At the LAK + Landauer transport level, hydrogen at the symmetric [001] tilt boundary Σ13 (510) of bcc tungsten (interstitial solute, areal density 1.3 nm⁻²) (remark: the same calculation in r2SCAN missed its lab check on pure metals' clean boundaries; may not be converged) shows a specific resistance added to the clean boundary's of -0.057 fΩ m², a specific resistance of 0.800 fΩ m², a mean electron reflection probability of 38.3 % and a Landauer conductance per area of 0.4791 ×10¹⁵ S/m².